NiSb$_{4}$Te$_{7}$ in P-3m1, trigonal, at 8 GPa by PBEsol+DMFT => largest paramagnetic-state d-shell local moment at long times 0.370 μB, instantaneous d-shell moment (maximum over sites) 0.989 μB, quasiparticle mass enhancement factor m*/m$_{b}$ 1.425